DFT results

Within optPBE-vdW, CsCdInCl₆ in P312 is found to have an elastic constant C33 of 16.07 GPa, an elastic constant C44 of 7.87 GPa, a Poisson's ratio (Hill average) of 0.348, a longitudinal speed of sound in a polycrystal of 2.861 km/s, a transverse speed of sound in a polycrystal of 1.383 km/s and an elastic Debye temperature of 142.9 K.
Within DFT (PBEsol), SnZrO₃ in P4mm is found to have a formation energy of -2.5 eV/atom.
beryllium selenide in P6₃/mmc (at a pressure of 4 GPa) was studied in r2SCAN meta-GGA, where its volume equals 14 Å³/atom.
BeCd₆S₇ in R3 was studied in DD-r²SCANH, where its calculated smallest direct gap equals 2.816 eV.
Within PBEsol+DMFT, TiCo₄Ge₃ in I4/mmm (+1.2% (001) biaxial strain) is found to have a calculated band gap of 0.0 eV.
Sr₄PBiS in I4mm (at a pressure of 3 GPa) was studied in HSEsol, where its calculated band gap equals 1.2 eV.
K₂NaLiPbO₄ in Cm was studied in DFT (PBEsol), where its volume equals 15 Å³/atom.
TiWMoCo in Imm2 (-0.5% uniaxial strain along [010]) was studied in HSE06 hybrid DFT (remark: doubtful), where its energy relative to the unstrained cell equals 0.336 meV/atom and its uniaxial stress, positive in tension equals -1.298 GPa.
Within DFT (PBEsol), Ti₂Al₃ in I4/mmm (remark: without LO-TO splitting) is found to have a highest zone-center phonon frequency of 315 cm-1.
Within HSE06 hybrid DFT, CdHgZn₂Te₂Se₂ in P1 is found to have a density of 6.164 g/cm³, a mean distance to the nearest neighbour of 2.577 Å, a lattice constant a of 6.153 Å, a lattice constant b of 6.158 Å, a lattice constant c of 7.450 Å and a mean distance from the Cd site to its 4 nearest neighbours of 2.745 Å.
Within EAM (force field), CoNi₅Al₂ in I4/mmm is found to have a volume of 12 Å³/atom.
Within TASK, CsNbCl₃ in P6₃/mmc (in the CsVCl₃ lattice) is found to have a calculated band gap of 0.0 eV.